First-principles data

HSE gives a (110)-oriented surface of L-Mg2NF (4.4 Å thick layer) a surface energy per unit area of 2.45 J m-2. r²SCAN+rVV10+SOC gives the (100) surface of W5Mo4 (C2/m) (18.9 Å film) a N(E) within ~0.2 eV of EF of 0.721 states/eV per atom. PET-OMAD-S (machine-learned potential) gives BaSr4Zn (P4/mmm) a bulk elastic modulus of 13 GPa. BEEF-vdW gives a neutral S vacancy (site 2 of 4) in a sheet of ScPS4 (36-atom cell, from the pure elements) (remark: doubtful: it includes the strain energy of another functional's geometry) a defect formation enthalpy ΔHf of 1.14 eV. OFR2 gives orthorhombic Ir3W (Pmmn) (remark: doubtful: it includes the strain energy of another functional's geometry) an E_form of -0.33 eV/atom. HSE predicts that the point defect Ga(Si) (site 4 of 5) in trigonal MoSi5C6 (P3m1) (1-in-20 replacement) has a N(E) within ~0.4 eV of EF of 0.124 states/eV per atom. vdW-DF2 gives tetragonal CaSr5 (P4/mmm) a calculated bandgap of 0.00 eV. MS-PBEl predicts that monoclinic Mo2AsS2 (P21/m) has a N(E) within ~0.2 eV of EF of 0.337 states/eV per atom.